transition-state theory on optB88-vdW//r2SCAN+rVV10 predicts that the reaction O-H* + MoCl5 → O-MoCl4* + HCl at a full inhibitor layer of acetic acid (bound by AcOH + OH* → C2H3O2* + H2O; 3.4 per nm²) on a-SiO2 (4.1 OH/nm²) (1.45 nm² supercell, gas pressure 10 Pa) (remark: not checked against measurements; one patch of a glass that a learned potential made; the slab has a lower form; with estimated vibrations) has a base-10 logarithm of the unimolecular rate constant from the adsorbed state in s⁻¹ at 400 °C of -4.8.
transition-state theory on rev-vdW-DF2//r2SCAN+rVV10 predicts that the reaction N-H* + MoO2Cl2 → N-MoO2Cl* + HCl at a full inhibitor layer of butylamine (bound by BuNH2 → C4H11N*; 1.7 per nm²) on a-Si3N4 with 4.3 NH2/nm² and 4.3 NH/nm² (1.16 nm² supercell, gas pressure 10 Pa) (remark: not checked against measurements; an unconfirmed saddle; its edge-sharing tetrahedra may be unusually reactive; one patch of a glass that a learned potential made; the slab has a lower form; with estimated vibrations) has a base-10 logarithm of the unimolecular rate constant from the adsorbed state in s⁻¹ at 400 °C of 8.8.
transition-state theory on rev-vdW-DF2//r2SCAN+rVV10 gives the reaction Mo(C6H6)2 → C12H11Mo* + H* (by C-H scission, on the surface's metal atoms) at a full inhibitor layer of acetylacetone (enol) (bound by Hacac → C5H7O2* + ½ H2; 3.4 per nm²), less one molecule per cell, on TiN (100), bare (1.78 nm² supercell, gas pressure 10 Pa) (remark: not checked against measurements; from a constrained structure, not a true saddle; its electronic state is in doubt; with estimated vibrations) a base-10 logarithm of the unimolecular rate constant from the adsorbed state in s⁻¹ at 250 °C of -17.1.
transition-state theory on rev-vdW-DF2//r2SCAN+rVV10 gives the reaction [C6H5N]H* + Ta(NMe2)5 → [C6H5N]Ta(NMe2)4* + HNMe2 (Ta(NMe2)5 = pentakis(dimethylamido)tantalum) at a full inhibitor layer of aniline (bound by aniline → C6H6N* + ½ H2; 1.9 per nm²) on clean ruthenium (0001) surface (1.57 nm² supercell, gas pressure 10 Pa) (remark: not checked against measurements; with estimated vibrations) a base-10 logarithm of the unimolecular rate constant from the adsorbed state in s⁻¹ at 250 °C of -0.4.
transition-state theory on HSE06-D3(BJ)//r2SCAN+rVV10 predicts that the reaction APTES → C9H22NO3Si* + H* (by N-H scission; APTES = (3-aminopropyl)triethoxysilane) on a-Al2O3 (7.2 OH/nm²) (1.11 nm² supercell, gas pressure 10 Pa) (remark: r2SCAN+rVV10 missed its lab check on sticking probabilities; crowded by its periodic images; one patch of a glass that a learned potential made; the slab has a lower form; with estimated vibrations) has a base-10 logarithm of the unimolecular rate constant from the adsorbed state in s⁻¹ at 250 °C of -2.7.
transition-state theory on optB88-vdW//r2SCAN+rVV10 gives the reaction HfCl4 → HfCl3* + Cl* at a full inhibitor layer of pyrrole (bound by pyrrole → C4H4N* + ½ H2; 4.0 per nm²) on clean copper (111) surface (1.48 nm² supercell, gas pressure 10 Pa) (remark: not checked against measurements; an unconfirmed saddle; the inhibitors move aside, over an unknown barrier; with estimated vibrations) a base-10 logarithm of the unimolecular rate constant from the adsorbed state in s⁻¹ at 250 °C of 9.3.
transition-state theory on ωB97M-V//r2SCAN+rVV10 gives the reaction C4H12NSi* + H2 → C4H13NSi + H* at a full inhibitor layer of bis(dimethylamino)dimethylsilane (bound by SiMe2(NMe2)2 + H* → SiC4H12N* + C2H7N; 3.1 per nm²) on a-Ta2O5 (4.7 OH/nm²) (1.27 nm² supercell, gas pressure 10 Pa) (remark: r2SCAN+rVV10 missed its lab check on layers' densities and losses; from a constrained structure, not a true saddle; one patch of a glass that a learned potential made; the slab has a lower form; with estimated vibrations) a base-10 logarithm of the unimolecular rate constant from the adsorbed state in s⁻¹ at 250 °C of -15.0.
transition-state theory on rev-vdW-DF2//r2SCAN+rVV10 predicts that the reaction [C5H7O2]* + Ru(tmm)(CO)3 → [C5H7O2]Ru(tmm)(CO)2* + CO (Ru(tmm)(CO)3 = tricarbonyl(trimethylenemethane)ruthenium) at a full inhibitor layer of acetylacetone (enol) (bound by Hacac + OH* → C5H7O2* + H2O; 2.0 per nm²), less one molecule per cell, on a-TiO2 (4.1 OH/nm²) (1.46 nm² supercell, gas pressure 10 Pa) (remark: not checked against measurements; an unconfirmed saddle; one patch of a glass that a learned potential made; with estimated vibrations) has a base-10 logarithm of the unimolecular rate constant from the adsorbed state in s⁻¹ at 250 °C of -6.4.